Computed values

Calculations on Si_B–Be_B in h-BN (P6₃/mmc, No. 194) (at the measured lattice, charge -1, spin 1/2, about C1 symmetry, nucleus: N with 3 B at 1.44 to 1.45 Å, 3.17 Å from the atom with the most spin) with HSE06 hybrid DFT (remark: this charge is never the stable one) yield a principal ¹⁴N hyperfine value (smallest in size) of 10.5 MHz, a principal ¹⁴N hyperfine value (middle in size) of 10.5 MHz, a principal ¹⁴N hyperfine value (largest in size) of 18.2 MHz and a core-polarization part of the isotropic ¹⁴N hyperfine coupling of -2.18 MHz.